DFT results

## InGaZnO4 quenched into the amorphous state at 3 K ps⁻¹, O atom (bonded to 2 Ga and 2 Zn; 2.75 Å from the defect) at an O vacancy holding two H (charge 0; as two H on metals; the missing O was bonded to 2 In, 1 Ga and 1 Zn; nearest metals Ga at 1.7 Å, Zn at 2.0 Å, In at 2.2 Å, In at 2.6 Å and Zn at 3.3 Å)
r²SCAN results
remark: such values missed their lab check; a learned potential made the glass
¹⁷O quadrupolar coupling constant C_Q: 2.70 MHz
EFG asymmetry parameter η: 0.69